DFT results

[r2SCAN+rVV10 with HSE06 band edges] K3AlP2 in P-1, Al on P's site, site 2i at 0.5 0.83 0.32: number of unpaired electrons in the +1 charge state = 1, number of unpaired electrons in the 0 charge state = 2, number of unpaired electrons in the -1 charge state = 1
[r2SCAN] Cu2ZnGeSe2S2 in Fmm2, (010) surface, ending in ZnGeS2 over Cu2Se2, from the bulk band edges: electron affinity = 5.0 eV
[r2SCAN+rVV10 with HSE06 band edges] BiSbTe₃ in #160, F-for-Te substitution (F_Te), site 3a at 0 0 0.39 (remark: further charges may be stable): ε(+1/−1) − Ev = 0.59 eV, Ec − ε(+1/−1) = 0.05 eV
[r2SCAN with HSE06 band edges] TiHf₃O₈ in #121, Gd-for-Hf substitution (Gd_Hf), site 2a at 0 0 0: number of unpaired electrons outside 4f shells in charge state +1 = 0.00, number of unpaired electrons outside 4f shells in charge state 0 = 1, number of unpaired electrons outside 4f shells in charge state -1 = 0.00
[r2SCAN+U on a learned potential's paths] Y2Mn2O7 in Fd-3m, Y migration by the vacancy mechanism, charge: 3, path: the easiest: migration barrier = 3.01 eV
[r2SCAN with HSE06 band edges] La3Ga5SnO14 in P321, Sb on Sn's site, in the growth that favours it most (remark: By its imaginary polar vibration the perfect crystal would distort at 0 K, and these numbers are for the undistorted form): formation energy E_f of the defect with charge +1 for a Fermi level at the top of the valence band = -3.71 eV, formation energy E_f of the defect with charge -1 for a Fermi level at the top of the valence band = 4.89 eV
[r2SCAN+rVV10] Sb₂S₃ (001) surface in #12, terminated by S over S and Sb: vertical relaxation of surface sulfur (negative towards the centre of the slab) = 0.06 angstrom
[HSE06] CdBa₂B₆O₁₂ (10-11) surface in #148, terminated by O over O, from the bulk band edges: ionisation energy = 7.9 eV